First-principles data

r²SCAN+rVV10 predicts that the band of the C-C stretch of CH bonded to two C and Mg (the lower in wavenumber of 2 such; one mode per cell) at the reacting site after the step O-SiMe3* + MgCp2 → O-Mg(C5H5)* + Si(C5H5)Me3 (earlier: SiMe3(NMe2) binds at O-H and loses NMe2 as HNMe2) on α-cristobalite SiO2(101) with 4.9 single silanols per nm² (1.6 nm² cell) (remark: the product may have lower forms) has a mean length of the bonds involved in the stretch of 1.418 angstrom and a Cartesian harmonic force constant k coupling the two atoms along their bond of 28.2 eV/Å².